{"compound": "reaction 9/2 [Cu(Me-amd)]2(g) + 13 Al(CH3)3(g) → Cu9Al4(s) + 9 Al(Me-amd)(CH3)2(g) + 21 CH3(g)", "system": "Me-amd: N,N'-dimethylacetamidinate", "method": "rev-vdW-DF2", "remark": "this method missed its lab check, putting depositions too far uphill", "E_elec(products) − E_elec(reactants) [eV]": 16.92, "Gibbs free energy change at 200 °C for gaseous reactants and products each at 1 bar [eV]": 6.78, "Gibbs free energy change at 300 °C for gaseous reactants and products each at 1 bar [eV]": 5.00, "Gibbs free energy change at 400 °C for gaseous reactants and products each at 1 bar [eV]": 3.23}
{"compound": "an O vacancy near the interface of SiO2 on Si3N4", "system": "2.7 Å into the amorphous SiO2 from interface 1, at a site bonded to 2 Si", "method": "HSE", "remark": "one site in one model", "total spin magnetic moment (q = -1) [μ_B]": 1, "shortest Si···Si separation across the vacancy, charge state -1 [Å]": 3.30, "maximum Hirshfeld spin moment on a single atom (Si), charge state -1 [μ_B]": 0.40}
{"compound": "amorphous SiO2 with one OH group per six Si atoms (Si36O75H6 model)", "system": "reaction Si-OH + H2 → Si-H + H2O of one molecule with one Si-OH bond, attack at Si in 4-fold O coordination, leaving O attached to 1 H and 1 Si with a bond angle of 118°, at one 1.62 Å bond selected for a low-energy TS", "method": "PBE0-D3(BJ) on r²SCAN+rVV10 geometries", "remark": "barely checked against measurements; the glass is a bond-switching model; probably about 0.2 eV too low, to judge by coupled cluster on molecules", "energy of the transition state with respect to the separated reactants (free molecule and glass) [eV]": 2.14, "ΔE‡ relative to the molecule's lowest minimum beside the bond [eV]": 2.14}
{"compound": "gas-phase reaction WI5 → WI4 + I", "method": "a collision-limit estimate on r²SCAN-D4//PBE0-D3(BJ)", "remark": "not checked against measurements", "log10(k∞,max/s⁻¹) at 200 °C": 3.4, "log10(k∞,max/s⁻¹) at 300 °C": 5.5, "log10(k∞,max/s⁻¹) at 400 °C": 7.1}
{"compound": "hydroxylated monoclinic ZrO2(-111), with 4.5 bridging OH per nm²", "system": "B atom (in B2H6; bonded to 4 H, and to Zr of the surface) of reacted B2H6 (rearranged), coverage 0.75 per nm²", "method": "r²SCAN+rVV10", "remark": "other products may be lower", "length of the shortest boron–hydrogen bond [Å]": 1.20, "largest bond length d(B–H) [Å]": 1.30, "interatomic distance of the B-Zr bond (adsorbate to substrate) [Å]": 2.84, "vertical distance above the highest heavy atom of the adsorbate-free surface [Å]": 1.2}
{"compound": "AlN(0001) with 0.75 ML OH and 0.25 ML H2O on the top-layer Al atoms", "system": "band of the bend of OH bonded to Al (mixed with the torsion of OH2 bonded to Al; the higher in wavenumber of 2 such; 5 modes per cell), 1.0 nm² surface cell", "method": "GGA-PBEsol", "remark": "not checked against measurements; the slab has an unscreened polarization field", "I_IR per cell (E ⊥ surface) [km/mol]": 99}
{"compound": "clean β-Si3N4(0001) surface", "system": "intact adsorbed RuCp2, adsorption density 0.67 nm⁻²", "method": "r²SCAN on r²SCAN+rVV10 geometries", "remark": "the surface is metastable, as it has a lower form; partly dissociated, with a bond stretched by over 18%", "adsorption-induced vacuum level shift ΔE_vac (relative to the surface without adsorbate) [eV]": -1.80}
{"compound": "the gas-phase reaction [Y(iBu)3]2 → 2 Y(iBu)3", "method": "a collision-limit estimate on ωB97M-V//PBE0-D3(BJ)", "remark": "not checked against measurements", "log10(k∞,max/s⁻¹) at 200 °C": -1.4, "log10(k∞,max/s⁻¹) at 300 °C": 2.5, "log10(k∞,max/s⁻¹) at 400 °C": 5.2}
{"compound": "Ru", "space_group": "Fm-3m", "system": "Rh substituting for Ru at the (111) coherent twin boundary", "method": "r²SCAN", "remark": "this method missed its lab check", "Δγ per 1% of sites (dilute random solution estimate) [mJ/m²]": 6.2}
{"compound": "gas-phase dissociation GeCl3(OSiH3)⁺ → GeCl3 + SiH3O⁺ (rearranged)", "method": "ωB97M-V//ωB97X-D3(BJ)", "remark": "not checked against measurements; the ion is at best metastable", "energy change on dissociation at 0 K [eV]": -0.10}
{"compound": "the Σ11 (332)[1-10] symmetric tilt grain boundary in rock-salt TiC", "method": "RPBE", "remark": "not checked against measurements", "work of separation per unit area [J/m²]": 4.62}
{"compound": "AlRu", "space_group": "Pm-3m", "system": "[1-10] step on the (110) surface, unreconstructed single-layer step, vicinal (5 5 -1) surface, terrace width 14.9 Å, second most stable edge termination in PBEsol at mid-range chemical potentials, lowest-coordinated atom Ru (CN 7), deficit of 0.5 Al atoms per period relative to bulk and terraces, averaged over Al atoms with CN 10 (cutoff 3.09 Å)", "method": "GGA-PBEsol", "displacement Δz from the ideal bulk site along the outward normal of the vicinal surface [Å]": -0.02, "mean bond-length relaxation (d − d_bulk)/d_bulk [%]": -0.5}
{"compound": "CsCl-type IrAl(110) / C11b WSi2(110) junction", "system": "written bottom/top, 11:8 surface unit cells matched, mismatch strain up to 1.9%, each crystal twisted by 13° from the previous one (close-packed rows)", "method": "r²SCAN", "remark": "an idealized interface", "net areal charge density σ_Bader of the lower IrAl [e/nm²]": -0.2, "upper-WSi2 net Bader charge per unit area [e/nm²]": 0.2}
{"compound": "amorphous SiO2 with an amorphous HfO2 overlayer", "system": "interstitial H (charge -1; 3.0 Å into the amorphous SiO2 from the interface; nearest its centre are H at 0.0 Å, Si at 1.5 Å and O at 2.4 Å) in a stack", "method": "PBEsol on HSE06 geometries", "remark": "atoms' shifts narrowly missed their lab check; one small model of the interface; includes a wider rearrangement of the stack", "defect-induced initial-state Si 2p CLS of a single atom at 1.5 Å from the centre of the defect [eV]": -0.90, "defect-induced initial-state O 1s CLS of a single atom at 2.4 Å from the centre of the defect [eV]": -0.60, "defect-induced initial-state O 1s CLS of a single atom at 2.5 Å from the centre of the defect [eV]": -1.18, "defect-induced initial-state O 1s CLS of a single atom at 2.6 Å from the centre of the defect [eV]": 0.03, "defect-induced initial-state O 1s CLS of a single atom at 2.7 Å from the centre of the defect [eV]": -0.33, "defect-induced initial-state O 1s CLS of a single atom at 2.9 Å from the centre of the defect [eV]": -0.21}
{"compound": "adsorption layer of CN on the (210) facet of TiSi (silicon termination, cell edges b < c < a)", "system": "supercell area of 0.97 nm²", "method": "r²SCAN+rVV10//rev-vdW-DF2", "remark": "not checked against measurements", "ΔE_f per adsorbate at θ = 1.0 nm⁻² (ref. CH4(g), NH3(g), H2(g)) [eV]": 2.29, "ΔE_f per adsorbate at θ = 2.1 nm⁻² (ref. CH4(g), NH3(g), H2(g)) [eV]": 2.37, "ΔE_f per adsorbate at θ = 3.1 nm⁻² (ref. CH4(g), NH3(g), H2(g)) [eV]": 2.52, "ΔE_f per adsorbate at θ = 4.1 nm⁻² (ref. CH4(g), NH3(g), H2(g)) [eV]": 2.60, "ΔE_f per adsorbate at θ = 6.2 nm⁻² (ref. CH4(g), NH3(g), H2(g)) [eV]": 2.77, "ΔE_f per adsorbate at θ = 8.2 nm⁻² (ref. CH4(g), NH3(g), H2(g)) [eV]": 2.93}
{"compound": "wurtzite-type GaN with zinc substituted on 16.7% and silicon on 16.7% of the cation sites", "system": "zero external stress, random alloy modelled by one Ga32Zn8Si8N48 SQS", "method": "r²SCAN+rVV10", "mean Born effective charge of nitrogen at right angles to the c axis [e]": -2.62, "mean Born dynamical charge of N along [0001] or [001] (c axis) [e]": -2.74}
{"compound": "the reaction CH3CH2CHCH2* → CH3CHCHCH2* + H* on Ir(111)", "method": "harmonic transition-state theory on r²SCAN+rVV10//rev-vdW-DF2", "remark": "the same calculation in rev-vdW-DF2 missed its lab check on barriers", "lg(k_fwd/s⁻¹) at 200 °C": 10.2, "lg(k_fwd/s⁻¹) at 300 °C": 10.6, "lg(k_fwd/s⁻¹) at 400 °C": 11.0, "log10 of the reverse rate coefficient in s⁻¹ per surface site at 300 °C, for unit coverages of the reacting species": 4.2, "common logarithm of the reaction probability per molecule striking the surface from the gas at 300 °C": 0.0}
{"compound": "α-quartz SiO2", "space_group": "P3_221", "system": "C(O)-B(Si), charge 0, C1 symmetry, local vibrational mode: the 2nd highest of 3, shared by the defect's C and B", "method": "PBEsol at r²SCAN's lattice", "remark": "its lab check passed, but had no case like this", "harmonic wavenumber ν̃ [cm-1]": 1334}
{"compound": "amorphous In-Ga-Zn oxide (In:Ga:Zn = 3:1:1)", "system": "Zn atom (with a share of the trapped electrons; neighbours O at 1.89, 1.98 and 2.27 Å; nearest metal Ga at 2.33 Å; 1.76 Å from the defect) at an O vacancy holding one H (charge -1; as H on metal; the missing O was bonded to 2 In and 1 Zn; nearest metals Ga at 1.1 Å, Zn at 1.8 Å, Zn at 2.0 Å, In at 3.3 Å and Zn at 3.4 Å)", "method": "HSE06 ΔSCF on r²SCAN geometries", "remark": "not checked against measurements; a learned potential made the glass; it may ionize in a larger cell; metals trap two of the electrons, and in HSE06 such forms are almost never as stable as charge +1; without the cell's charged background, about 0.2 eV higher per unit of positive charge", "Zn 2p BE shift vs. mean Zn BE of the defect-free film [eV]": -0.16}
{"compound": "AlMe2Cl adsorbed on fluorinated monoclinic HfO2(-111), with 18.3 F per nm²", "system": "not dissociated, surface concentration 0.76E14 cm-2", "method": "r²SCAN+rVV10", "remark": "the surface is metastable, as it has a lower form; a bond of the surface opens", "net atoms-in-molecules (Bader) charge on the adsorbate [e]": 0.18, "ΔE_vac on adsorption [eV]": 0.02}
{"compound": "gaseous N,N'-dimethyl-2,4-pentanediimine (enamine) (Hnacnac)", "system": "C atom (bonded to H and 2 C), isolated molecule", "method": "r²SCAN on r²SCAN+rVV10 geometries", "Bader effective charge of carbon in the ground state [e]": 0.07, "net Bader charge of the core-ionized carbon atom, core-hole charge included [e]": -1.27}
{"compound": "dissociative electron attachment to gas-phase OsOF3 yielding O⁻ and OsF3", "method": "PBE0-D3(BJ)//ωB97X-D3(BJ)", "remark": "not checked against measurements", "thermochemical onset at 0 K [eV]": 3.88}
{"compound": "CO(ads) on O-precovered Rh(111) with an O areal density of 6.0 × 10^14 cm⁻²", "system": "supercell area of 1.01 nm²", "method": "RPBE//rev-vdW-DF2", "remark": "the same calculation in rev-vdW-DF2 missed its lab check on clean surfaces", "energy of adsorption (negative = exothermic) [eV]": -1.42, "change in adsorbate binding energy from the clean surface (positive = weakened, negative = strengthened) [eV]": 0.16}
{"compound": "F-for-O substitution in amorphous In-Zn oxide with 1 In to every 1 Zn", "system": "parent site O, CN = 4: Zn 1.93 Å, In 2.11 Å, In 2.13 Å, In 2.62 Å, Fermi level: CBM, references: ½F2, ½O2", "method": "r²SCAN", "remark": "a learned potential made the glass; not checked against measurements; one site in one model; in a larger cell the conduction band may take its electrons", "energy required to form the defect in charge state -1 [eV]": 1.86}